Calculated properties

Formula & Space group & System & Functional & Softest optical mode frequency at q = 0 (negative if unstable) [cm⁻¹] \\
\hline
CaSnS2 & P4/mmm & - & PET-OMat-S (machine-learned potential) & -62.00 \\
Sc$_3$Se$_2$SF$_3$ & R32 & - & GGA-PBEsol & 100.2 \\
Ag$_2$SrS$_2$ & I4$_1$/amd & uniaxial strain ε = +2% along [110] & PET-OMat-S (machine-learned potential) & 24.14 \\
Zn2SeTe & P3m1 & - & LDA & 25.85 \\
Hg$_4$Sn$_2$Se$_5$Te & P3m1 & - & r²SCAN & 18.96 \\
BaVF6 & R-3m & - & WC & 10.58 \\
PtRhMo$_2$ & Pmmm & - & PET-MAD-S 1.6 (machine-learned potential) & 117.8 \\
Ir$_2$MoTa & I$\bar{4}$m2 & - & MACE-MPA-0 (machine-learned potential) & 76.81 \\